r2SCAN molecular dynamics run on clean Si(100)-p(2×2) with buckled dimers, one impact of a neutral 25 eV Br atom, launched straight down at a 0 K slab, toward a spot 0.1 Å from the highest Si atom, on a line 0.10 Å from a top Si and 1.82 Å from another Si 1.4 Å below the top, depths counted down from the highest host atom, negative values lying above it (remark: one trajectory, not a mean) finished: distance between the projectile and the closest atom at time 66.2 fs = 2.73 angstrom, distance between the projectile and the closest atom at time 102.8 fs = 2.35 angstrom, distance between the projectile and the closest atom at time 210.7 fs = 2.35 angstrom, distance between the projectile and the closest atom at time 314 fs = 2.69 angstrom, distance between the projectile and the closest atom at time 395 fs = 2.31 angstrom
r2SCAN+rVV10 run on clean GaN(10-10), O atom (in C6O5W; bonded to C; 5.2 Å above the adsorbate-free surface's top heavy atom) of reacted W(CO)6 (split into C6O5W (on Ga and N) and O (on Ga)), surface concentration Γ = 1.01 nm⁻² (remark: other products may be lower) finished: bond distance R(O–C) = 1.14 angstrom